With DFT-LDA, we obtain for Ag2Cu3PdSn2 intermetallic in Pm, monoclinic a mean distance from the Pd site to its 12 nearest neighbours of 2.766 Å.